DFT results

We ran DFT (r2SCAN) on BaCuAl (Pnma) and found that its interband ε_2 at 3 eV is 7.4 and its interband ε_2 at 5 eV is 4.5. We ran DFT (r2SCAN) on NdZn2 (Imma) and found that its interband ε_2 at 0.5 eV is 46, its interband ε_2 at 0.75 eV is 49, its interband ε_2 at 1 eV is 38, its interband ε_2 at 1.25 eV is 31, its interband ε_2 at 1.5 eV is 22 and its interband ε_2 at 2 eV is 17. We ran DFT (r2SCAN) on EuTiN2 (Pmmn) and found that its interband ε_2 at 0.5 eV is 20, its interband ε_2 at 0.75 eV is 13, its interband ε_2 at 1 eV is 8.7, its interband ε_2 at 1.25 eV is 5.5, its interband ε_2 at 1.5 eV is 3.7 and its interband ε_2 at 2 eV is 3.0. When Ti5NbN6 (C2/m) is calculated with DFT (r2SCAN), the interband ε_2 at 3 eV is 2.0 and the interband ε_2 at 5 eV is 5.3.